DFT results

crystal & symmetry & system & functional & average volume per atom [Å³/atom] \\
\hline
rhombohedral ScCu$_3$Se$_3$ & R$\bar{3}$ & biaxially strained by -1.5% in the (0001) plane & r2SCAN & 18.1 \\